DFT results

GGA-PBEsol run on (101)-oriented alpha-cristobalite SiO2 with 4.9 Q3 Si-OH surface sites per nm², band of the Hf-O stretch of OH bonded to Hf (mixed with the bend of OH bonded to Hf; the 3rd highest in wavenumber of 3 such; 2 modes per cell) at the reacting site before the step Hf-O-H* + SiH(NMe2)3 → Hf-O-SiH(NMe2)2* + HNMe2 (earlier: HfCl4 binds at O-H and loses Cl as HCl, then H2O replaces the grafted group's Cl with OH, releasing HCl (three times)), in-plane cell area of 1.6 nm² (remark: such values missed their lab check in r2SCAN+rVV10) finished: intensity-weighted average harmonic wavenumber = 532 cm^-1
r2SCAN+rVV10 run on β-Si3N4(0001) with 6.0 NH2/nm² and 6.0 NH/nm², band of the symmetric N-H stretch of weakly hydrogen-bonded NH2 bonded to Si (one mode per cell) at the reacting site before the step N-HfCl(NH2)2* + NH3 → N-Hf(NH2)3* + HCl (earlier: HfCl4 binds at N-H and loses Cl as HCl, then NH3 replaces the grafted group's Cl with NH2, releasing HCl (twice)), in-plane cell area of 1.5 nm² (remark: such values missed their lab check in r2SCAN+rVV10) finished: harmonic frequency ω = 3495 cm^-1, harmonic frequency ω of the deuterated analog (D for H) = 2527 cm^-1
PBEsol at r2SCAN's lattice run on polar orthorhombic HfO2 (space group Pca2_1), nitrogen–yttrium defect pair (N_O–Y_Hf), charge 0, at a 3-fold site of O, C1 symmetry, local vibrational mode: the only one (remark: its lab check passed, but had no case like this; may lie within the host's longitudinal optical band) finished: harmonic frequency ω = 821 cm^-1
PBEsol at r2SCAN's lattice run on α-Al2O3, carbon–gallium defect pair (C_O–Ga_Al), charge +3, C1 symmetry, local vibrational mode: the highest of 2 (remark: its lab check passed, but had no case like this) finished: harmonic frequency ω = 1048 cm^-1
r²SCAN run on hexagonal La2O3, substitutional aluminum on the lanthanum site, charge +1, C1 but nearly Cs symmetry, local vibrational mode: the highest of 4 (remark: its lab check passed, but had no case like this) finished: harmonic frequency ω = 670 cm^-1
rev-vdW-DF2 run on amorphous InGaZnO4 slab bearing 6.9 OH per square nanometer of surface, band of the bend of OH bonded to Ga and W (the higher in wavenumber of 2 such; one mode per cell) at the reacting site before the step O-H* + O-WF5* → (O)2WF4* + HF (earlier: WF6 binds at O-H and loses F as HF), in-plane cell area of 1.2 nm² (remark: such values missed their lab check in r2SCAN+rVV10; one small patch, and a learned potential made the glass) finished: harmonic frequency ω = 917 cm^-1
r²SCAN run on GaN, zinc–fluorine defect pair (Zn_Ga–F_i), charge 0, C1 symmetry, local vibrational mode: the 2nd highest of 2, mainly a stretch of Zn-F, in a phonon gap (remark: its lab check passed, but had no case like this; the structure may be metastable in r2SCAN) finished: harmonic frequency ω = 399 cm^-1, harmonic vibrational frequency (72-site supercell, single k-point) = 402 cm^-1
r²SCAN run on Ge, boron–lithium defect pair (B_Ge–Li_i), at the measured lattice, charge 0, C3v symmetry, local vibrational mode: the 4th highest of 4 (remark: may depend on the cell's size and k-points) finished: harmonic frequency ω = 355 cm^-1, harmonic vibrational wavenumber after ⁷Li → ⁶Li substitution of the defect Li atom = 378 cm^-1, ω_harm (defect B: ¹¹B → ¹⁰B) = 356 cm^-1